DFT results

| Crystal | Space group | System | Method | Remark | Defect formation energy [eV] |
|---|---|---|---|---|---|
| Y₂SiSe | P4/mmm, no. 123 | neutral vacant Y site (next to 4 Se and 2 Si), 32-atom cell, from the pure elements | SevenNet-0 (machine-learned potential) | - | 3.56 |
| SrIr5Zn7 | C2 | neutral Zn vacancy (next to 4 Ir, 1 Sr and 5 Zn), 26-atom cell, from the pure elements | r2SCAN | - | 1.16 |
| BaLiP | P6₃/mmc, no. 194 | neutral F interstitial, 24-atom cell, from the pure elements | SevenNet-0 (machine-learned potential) | - | -4.20 |
| Pt₂ZrSi₂ | P4/nmm, no. 129 | neutral Si self-interstitial, 40-atom cell, from the pure elements | HSE06 | doubtful: it includes the strain energy of another functional's geometry | 3.85 |
| InLaO₃ | P2₁/m, no. 11 | neutral vacant O site (site 3 of 3), 30-atom cell, from the pure elements | r2SCAN | - | 4.09 |
| Hg₂Rh | P4/mmm, no. 123 | neutral vacant Rh site, 24-atom cell, Rh-rich | HSE06 | doubtful: it includes the strain energy of another functional's geometry | 0.86 |
| SnPd₂Sc₂ | R-3m, no. 166 | neutral Sc-on-Pd antisite defect, 35-atom cell, from the pure elements | r2SCAN | - | 1.75 |
| NbTa₅As₃P₃ | P3m1, no. 156 | neutral O interstitial, 36-atom cell, from the pure elements | HSE06 | doubtful: it includes the strain energy of another functional's geometry | -2.03 |
| Zn₃BaP₃ | Pm-3n, no. 223 | neutral P-on-Zn antisite defect, 28-atom cell, from the pure elements | BEEF-vdW | doubtful: it includes the strain energy of another functional's geometry | 0.44 |
| AlPt₅Mg₄ | P4/mmm, no. 123 | neutral Mg-on-Al antisite defect, 40-atom cell, from the pure elements | r2SCAN+D3(BJ) | - | 0.28 |
| GaZn₅Ca₆ | Cmmm, no. 65 | neutral vacant Zn site (site 1 of 3), 36-atom cell, from the pure elements | GAM | doubtful: it includes the strain energy of another functional's geometry | 1.05 |
| ordered Zr₀.₆₂₅Ti₀.₃₇₅N | P2/m, no. 10 | neutral H interstitial, 32-atom cell, from the pure elements | r2SCAN | - | 1.59 |
| OsPbBaO₆ | P312, no. 149 | neutral H interstitial, 27-atom cell, from the pure elements | MACE-MPA-0 (machine-learned potential) | - | -1.39 |
| ordered Sn₀.₀₆₂₅Si₀.₄₃₇₅Ge₀.₅ | P3m1, no. 156 | neutral O interstitial, 32-atom cell, from the pure elements | SCAN | doubtful: it includes the strain energy of another functional's geometry | -2.35 |
| TiZrCN | R3m | neutral Ti vacancy, 28-atom cell, from the pure elements | PBEsol | - | 6.30 |
| Sn₄Ga₃MgSr₂ | P-4m2, no. 115 | neutral vacant Sn site (site 3 of 3), 30-atom cell, from the pure elements | MS-B86bl | doubtful: it includes the strain energy of another functional's geometry | 0.59 |
| Bi₂RuLiO₆ | R3, no. 146 | neutral vacant Bi site (site 1 of 2), 30-atom cell, from the pure elements | SCAN+rVV10 | not the ground state; doubtful: it includes the strain energy of another functional's geometry | 4.69 |
| Sn₄PdPt | P4/mmm, no. 123 | neutral Sn-on-Pt antisite defect, 24-atom cell, from the pure elements | MACE-MPA-0 (machine-learned potential) | - | 2.30 |
| RuAgKF₆ | P312, no. 149 | neutral H interstitial, 27-atom cell, from the pure elements | WC | doubtful: it includes the strain energy of another functional's geometry | -0.39 |
| Sc3Ni4P4 | C2/m | neutral Ni-on-Sc antisite (6-fold site), 33-atom cell, from the pure elements | MACE-MPA-0 (machine-learned potential) | - | 3.49 |
| Ga₆NbTi | P4/mmm, no. 123 | neutral vacant Nb site, 32-atom cell, from the pure elements | r2SCAN | - | 1.84 |
| Zn₃Ni₈Zr | P3m1, no. 156 | neutral vacant Ni site (site 1 of 4), 36-atom cell, from the pure elements | HSE06 | doubtful: it includes the strain energy of another functional's geometry | 1.07 |
| SnIrCa | P31m, no. 157 | neutral vacant Ir site (next to 6 Ca and 3 Sn), 27-atom cell, from the pure elements | HSE06 | doubtful: it includes the strain energy of another functional's geometry | 0.42 |
| Al8PAs5Sb2 | Cm | neutral Sb vacancy (site 1 of 2), 48-atom cell, from the pure elements | HSE06 | - | 3.03 |